Calculated properties

| compound | space group | functional | remark | energy of mixing from BiSbSeTe2 and BiAsSeTe2 in the P2/m structure [meV/atom] |
|---|---|---|---|---|
| Bi2SbAsSe2Te4 | Pm | r2SCAN0 | doubtful: it includes the strain energy of another functional's geometry | -1.450 |